palmierite-type Ba3V2O8, -2% equibiaxial strain in (0001) by G0W0+BSE -> binding energy of the lowest direct exciton 1.938 eV, energy of the lowest bright exciton 4.617 eV, refractive index at 589 nm with excitons 1.945
Zr2Pt2GaBi (space group I-42d), +1% equibiaxial strain in (110) by r2SCAN meta-GGA -> electron effective mass 0.83 electron masses
Ti3Si4C7 (space group R3m), at 3 GPa by r2SCAN meta-GGA -> lattice constant a 3.149 Å, lattice constant c 55.40 Å, density 3.559 g/cm³, mean distance to the nearest neighbour 1.918 Å, shortest distance from Si to its first shell of neighbours 1.874 Å, longest distance from Si to its first shell of neighbours 1.917 Å
Y6AgIn5 (space group Cmmm), uniaxial [001] strain of +1.6%, laterally clamped by r2SCAN meta-GGA -> mean distance to the nearest neighbour 3.220 Å, shortest distance from Y to its first shell of neighbours 3.193 Å, longest distance from Y to its first shell of neighbours 3.832 Å
ZrCo2SiGe (space group I4mm) by TM (remark: doubtful: it includes the strain energy of another functional's geometry) -> formation energy -0.75 eV per atom
BaCoCu2 (space group R-3m) by DFT (PBEsol) -> elastic constant C12 53.44 GPa, elastic constant C13 17.17 GPa, elastic constant C33 108.6 GPa, elastic constant C44 7.97 GPa, largest spin moment on one atom 1.072 μB, Poisson's ratio (Hill average) 0.327
ZnHg2STe2 (space group P3m1) by SG4 -> volume 29.2 Å³ per atom
CoNi5 (space group P-62m), +1% equibiaxial strain in (0001) by CHGNet 0.3.0 (machine-learned potential) -> energy relative to the unstrained cell 2.241 meV/atom, mean in-plane stress, positive in tension 3.273 GPa